According to DFT-PBE, MgP2O6 (No. 136) has a hole effective mass (harmonic mean over directions) of 1.782 m_0.

At the DFT-PBEsol level, AlN (No. 216) (P = 3 GPa) (remark: doubtful) shows a hole effective mass (harmonic mean over directions) of 0.665 m_0.

According to r2SCAN+D4, GaB7N8 (No. 44) (P = 1 GPa) has a hole effective mass (harmonic mean over directions) of 0.783 m_0.

According to DFT (LDA), Sc2AlIn3N6 (No. 12) (shear strain of +2.25% between the [100] and [010] directions) has a hole effective mass (harmonic mean over directions) of 0.485 m_0, a strain-induced change in total energy of 2.440 meV atom⁻¹ and a shearing stress (τ) of 3.134 GPa.

At the DFT (r2SCAN) level, vacancy-ordered double perovskite Cs2PtI6 (remark: doubtful) shows a hole effective mass (harmonic mean over directions) of 0.917 m_0.

According to DFT-PBE, a sheet of MoS3 (remark: doubtful: the cells may differ in a second way, such as a distortion that only some of them made, so their differences needn't come from the stated change) has a hole effective mass (harmonic mean over directions) of 8.030 m_0.

At the revTPSS level, KLaSn2O6 (No. 123) (remark: doubtful) shows a hole effective mass (harmonic mean over directions) of 1.956 m_0.

According to DFT-PBEsol, LiAgCO3 (No. 1) (P1-ordered, unlike-pair fraction 67%) (remark: doubtful) has a hole effective mass (harmonic mean over directions) of 2.860 m_0.

According to DFT-PBEsol, Cs2LiInCl6 (No. 123) ((001) in-plane biaxial strain of -1.6%) has a hole effective mass (harmonic mean over directions) of 1.607 m_0, a strain-induced change in total energy of 3.324 meV atom⁻¹ and an average in-plane stress (tensile positive) of -1.076 GPa.

According to DFT (r2SCAN), InI (No. 63) (uniaxial [010] strain of +1.6%, laterally clamped) has a hole effective mass (harmonic mean over directions) of 0.287 m_0, a strain-induced change in total energy of 0.706 meV atom⁻¹ and a stress along the uniaxial loading direction (positive for tension) of 0.392 GPa.

According to RPBE, Ag2CO3 (No. 12) has a hole effective mass (harmonic mean over directions) of 1.703 m_0.

At the AM05 level, MgZnO2 (P3m1) (-3.6% biaxial strain in the (0001) plane) shows a hole effective mass (harmonic mean over directions) of 0.848 m_0, a strain-induced change in total energy of 25.34 meV atom⁻¹ and an average in-plane stress (tensile positive) of -9.465 GPa.

At the r2SCAN+D3(BJ) level, Sn2SiGeO8 (No. 47) (+0.5% axial strain in the [100] direction) shows a hole effective mass (harmonic mean over directions) of 1.728 m_0.

According to DFT-PBEsol, alpha-B (No. 166) ((10-10) in-plane biaxial strain of -0.8%) has a hole effective mass (harmonic mean over directions) of 0.276 m_0, a strain-induced change in total energy of 1.690 meV atom⁻¹ and an average in-plane stress (tensile positive) of -4.636 GPa. As measured, unstrained B (β-rhombohedral, R-3m) has a hole mass of 1.8 m_e.

At the DFT-PBE level, ordered Hg0.5Zn0.5S (No. 156) ((11-20) in-plane biaxial strain of +1%) shows a hole effective mass (harmonic mean over directions) of 0.192 m_0.

At the DFT-PBE level, Zn4SSeTe2 (No. 156) shows a hole effective mass (harmonic mean over directions) of 0.205 m_0.